- Be2BaSb2 (No. 139): MACE-MPA-0 (machine-learned potential) (remark: doubtful: the cell is unstable against strain in DFT) elastic constant C44 2.95 GPa, Poisson's ratio (Hill average) 0.416
- GaFe5 (No. 65), +1.6% biaxial strain in the (001) plane, other dimensions held: PBEsol+DMFT largest lasting moment of a d shell in the paramagnet 2.287 μB, largest instantaneous moment of a d shell 2.604 μB
- TiNbNi2Zn2 (P-3m1): SevenNet-0 (machine-learned potential) formation energy -0.25 eV/atom
- InAuZr (No. 216), on the lattice of TiAuIn: evGW@r2SCAN theoretical smallest direct gap 1.045 eV
- HfSnO (P3m1): r2SCAN+rVV10 volume 20.4 Å³/atom
- SrPbSb2O4Cl2 (Amm2): HSE06 volume 19.0 Å³/atom
- half-Heusler PtTiGe (No. 216), +1% uniaxial strain along [001]: HSE06 volume 17.4 Å³/atom
- In4BiSb3 (P-43m), +1.6% uniaxial strain along [001]: optB88-vdW volume 38.2 Å³/atom
- Zr2Ti2GeSi (P4mm), +1% biaxial strain in the (001) plane: HSE06 density of states within about 0.2 eV of the Fermi level 0.653 states/eV per atom, energy relative to the unstrained cell 2.654 meV/atom, mean in-plane stress, positive in tension 2.118 GPa
- AlGa5P4As2 (No. 156): HSE06 volume 21.5 Å³/atom
- Au4Pt (No. 87), -0.75% biaxial strain in the (100) plane: r²SCAN density of states within about 0.2 eV of the Fermi level 0.307 states/eV per atom, energy relative to the unstrained cell 0.623 meV/atom, mean in-plane stress, positive in tension -0.811 GPa
- HfTaNbC3 (P3m1), -1.2% biaxial strain in the (11-20) plane: r²SCAN electron-phonon coupling constant λ 0.625, electrons' mean free path at 300 K 5.427 nm